| crystal | case | functional | remark | effective coordination number in cation layer 7 (counted from the polarization's positive face) | effective coordination number in cation layer 8 (counted from the polarization's positive face) |
|---|---|---|---|---|---|
| isolated slab with 8 metal-atom layers built from bulk ferroelectric Pca21 Hf0.5Zr0.5O2 in the (111) orientation | c as the polar axis, Hf and Zr alternating plane by plane, 4 O removed from each face of the 45 Å² slab cell with 2 F added for each one | r2SCAN+rVV10 | not checked against measurements | 6.3 | 6.5 |
| a free-standing (101) film of 8 cation layers cut from polar orthorhombic (Pca21) HfO2 | polar axis c, with 1 NH3 taken up on each face per 36 Å² cell | r2SCAN+rVV10 | not checked against measurements; it may have no barrier to the lower form; only metastable | 6.2 | 5.6 |
| a free-standing (011) film of 8 cation layers cut from polar orthorhombic (Pca21) ZrO2 | polar axis c, with 2 × (OH⁻ added on the positive face and H⁺ added on the negative face) per 38 Å² cell | r2SCAN+rVV10 | not checked against measurements | 6.4 | 4.9 |